Calculated properties

[LDA] Mg3LaY2Ir3 (Amm2), (010) surface, 18.8 Å film: density of states within about 0.2 eV of the Fermi level = 0.472 states/eV per atom
[r²SCAN] FeCo3Ni8 (P-31m), (10-10) surface, 3.7 Å film (remark: doubtful: it includes the strain energy of another functional's geometry): surface energy = 2.50 J/m²